| formula | symmetry | case | functional | remark | result |
|---|---|---|---|---|---|
| orthorhombic La4AsO4I | Cmmm | - | HSE06 | - | calculated band gap 2.3 eV |
| orthorhombic Nd2NiPd | Pnma | - | r2SCAN | - | density 8.17 g/cm³; energy above competing phases 16 meV/atom; states at Fermi level 0.69 per eV per atom |
| 3C-SiC:NV⁻ (cap Ge/Ge/Ge, strain ε = (−2%, −2%, +0.5%)) | - | - | r2SCAN with broken-symmetry determinants | - | zero-spin state above the triplet 0.21 eV |
| tetragonal LiUN2 | I41/amd | - | r2SCAN | - | energy of formation -1.4 eV per atom |
| CN/Ge2/CH3 n-channel at 2.5% compressive strain and Ns = 1.2E13 cm⁻² | - | - | VASP (PBE, rigid bands) | - | Stark shift of the gap 0 meV; gate voltage -1.79 V; capacitance-equivalent thickness 1.86 nm |
| orthorhombic HfBe | Cmcm | - | r2SCAN | - | density 10.04 g/cm³; energy above competing phases 45 meV/atom; cohesive energy 5.19 eV/atom; states at Fermi level 0.84 per eV per atom |
| hexagonal La2Ni2I | P-6m2 | - | r2SCAN | - | energy of formation -0.8 eV per atom |
| hexagonal Y5Pb3 | P63/mcm | - | PBE | - | density 7.46 g/cm³; energy above competing phases -80 meV/atom; cohesive energy 4.32 eV/atom; states at Fermi level 0.60 per eV per atom |
| Nb5Ge3 | I4/mcm | - | r2SCAN | - | energy of formation -0.5 eV per atom |
| Th3SnB | Pm-3m | - | r2SCAN+rVV10 | - | volume 27 Å³ per atom |
| NC/3C-SiC(111) (Si face, ε = +2.5%) | - | - | VASP (PBE) | counted from the hydrogen-terminated face | added surface stress -1.84 N/m |
| orthorhombic ordered Sr0.5Ca0.5TiO3 | Pmc21 | - | r2SCAN | - | energy of formation -3.4 eV per atom |
| Si:B ([B] = 7×10¹³ cm⁻³, strain ε = +0.48%) | - | - | VASP (PBEsol) | - | binding energy 34.1 meV; rms radius 3.06 nm; freeze-out temperature 49.5 K |
| cubic CaSc2Se4 | Fd-3m | - | r2SCAN | - | volume 27 Å³ per atom |
| 1.05-micrometre layer of AlP containing 1 × 10¹⁵ dopant atoms per cubic centimetre | - | - | VASP (mBJ) | an upper limit | log10 of the tunnelling current at breakdown -20 A/cm² |
| tetragonal GdOI | P4/nmm | - | r2SCAN+rVV10 | - | net moment 0.0 μB per atom |
| tetragonal LaMn2Si2 | I4/mmm | (001) surface | RPBE | - | barrier to splitting gaseous N2 in RPBE 0.66 eV; barrier to splitting adsorbed N2 in RPBE 1.05 eV; transition-state energy for splitting N2 in RPBE 0.66 eV; adsorption energy of whole N2 in RPBE -0.39 eV; energy of N2's fragments side by side in RPBE -0.99 eV |
| monoclinic Nb2Ru2Sb2H | Cm | nonmagnetic calculation | r2SCAN | - | density 8.74 g/cm³; cohesive energy 5.00 eV/atom |
| AlGaN of 30% aluminum composition grown at 1200 °C and Δμ(N) = −1 eV with 10^19.25 silicon atoms per cm³ | - | - | VASP (PBEsol, Makov-Payne) | - | log10 of the free electrons per cm³ 19.25; log10 of the cation vacancies per cm³, bound ones included 9.902; supersaturation of the donor -0.598 eV |
| orthorhombic CeRuB2 | Pnma | (101) surface | PBE | - | surface energy 1.7 J/m² |
| Zr3Sn2C2 | P-3m1 | compare: mixture | RPBE | - | band gap in RPBE 0.00 eV |
| AlAs, doped with 10^19 cm⁻³ Mg, grown at 400 °C with anion share 0.3 | - | - | VASP (PBEsol with hybrid band edges) | in holes, at the solubility limit | log10 of the doping limit per cm³ 14.91 |
| GaInSb2 under −1.2% strain | - | - | VASP (HSE06, coarse mesh) | - | radiative coefficient B 1.08 10⁻¹⁰ cm³/s; log10 of the direct electron Auger coefficient Cn -26.78 cm⁶/s; log10 of the direct hole Auger coefficient Cp -26.13 cm⁶/s; height of the lowest X or L valley 0.273 eV |
| Si with 10% Ge, doped with 10^19.25 cm⁻³ Ga, grown at 800 °C | - | - | HSE with exchange set by host (25% Si, 33% Ge) | an upper limit | log10 of the compensating charge per cm³ 12 |